Calculations on V_O with 2 added H near the a-Al2O3/a-SiO2 interface (5.2 Å into the a-Al2O3 from interface 1) with HISS (remark: one site in one model; the passivant doesn't stay bonded at the defect; includes a wider rearrangement of the stack; an unsure charge correction; the same calculation in HSE06 missed its lab check) yield a Fermi level above the amorphous Al2O3 VBM at which charge states +4 and +2 have equal formation energy of 2.89 eV.